DFT results

Formula & Space group & Case & Method & Remark & Strontium-87 Fermi-contact hyperfine coupling [MHz] & ⁸⁷Sr anisotropic hyperfine coupling b (A∥ = a + 2b) [MHz] \\
\hline
monoclinic ZrO$_2$ & P2$_1$/c, monoclinic & nearest-neighbor C$_{\mathrm{O}}$–Sr$_{\mathrm{Zr}}$ pair, charge +1, spin 1/2, on the O site with 3 Zr at a mean 2.09 Å, about C1 symmetry, nucleus: Sr with 6 O at 2.31 to 2.44 Å and 1 C at 2.54 Å, part of the defect, 2.54 Å from the atom with the most spin & HSE & this charge is never the stable one; the isotropic part lacks core polarization & 2.30 & -0.96 \\
monoclinic HfO$_2$ & - & nearest-neighbor Nb$_{\mathrm{Hf}}$–Sr$_{\mathrm{Hf}}$ pair, charge 0, spin 1/2, about C1 symmetry, nucleus: Sr with 7 O at 2.33 to 2.47 Å, part of the defect, 2.37 Å from the atom with the most spin & r2SCAN on HSE06 geometries & this charge is never the stable one; the isotropic part lacks core polarization & -21.6 & -5.68 \\
tetragonal SrTiO$_3$ & I4/mcm, tetragonal & Co$_{\mathrm{Ti}}$, charge +1, spin 1, about C1 symmetry, nucleus: Sr with 12 O at 2.66 to 2.87 Å, 3.33 Å from the atom with the most spin, mean of 3 alike & HSE & a lower, rearranged state exists; some of the distortion may be the host's own; the isotropic part lacks core polarization & -0.91 & -0.25 \\